Computed values

r²SCAN run on CaTaRh (P4/nmm) finished: Ta quadrupolar coupling constant C_Q (absolute value) = 1447 MHz, highest-frequency Ta NQR line = 310 MHz, principal component of the electric field gradient at the rhodium site = -10.0 ×10²¹ V/m², Rh quadrupolar asymmetry parameter η_Q = 0.00
r²SCAN run on FeIr5 (P4/mmm) finished: relative change in magnetic moment per unit volumetric strain, (dM/M)/(dV/V) = 1.23, bulk modulus = 323 GPa
r²SCAN run on KCuHfF7 (Cmcm) finished: B_0 = 60 GPa
r²SCAN run on FrAl5S8 (C2/m) finished: conduction-band density-of-states effective mass = 1.0 m_e, effective DOS N_c (T = 300 K) = 2.5e+19 per cm³, energy distance from the lowest conduction band to the next = 0.50 eV, m_h* = 0.90 m_e, density of states effective mass of holes = 2.0 m_e, valence band effective density of states N_v at 300 K = 6.9e+19 per cm³
r²SCAN run on Ag2MgPdF6 (C2/m) finished: hole mass 7° off the a-axis = 3.0 m_e, m* of holes at 7° from the normal to (001) = 9.5 m_e, b-axis hole mass m_h,b = 22 m_e
r2SCAN+rVV10 run on BaHo2S4 (Pnma) finished: number of 5p electrons per barium atom in filled states = 6.0, VBM-referenced center of mass of the occupied Ba 5p partial DOS = -11.93 eV, number of 5d electrons per holmium atom in filled states = 1.8, number of 3p electrons per sulfur atom in filled states = 4.9, VBM-referenced center of mass of the occupied S 3p partial DOS = -1.74 eV
r2SCAN shifted to the HSE06 gap run on Ca3Y3N5 (P-1) finished: 589 nm refractive index along an indicatrix axis inclined at 42° to a = 2.62, principal index of refraction at λ = 589 nm with vibration direction 41° from c = 2.93, refractive index at 589 nm for light polarized at 48° to b = 3.12
r2SCAN+rVV10 run on C15H15F3N2O2S (P-1) finished: E_hull = 235 meV atom⁻¹, atomisation energy per atom = 4.87 eV atom⁻¹, crystal density = 1.57 g/cc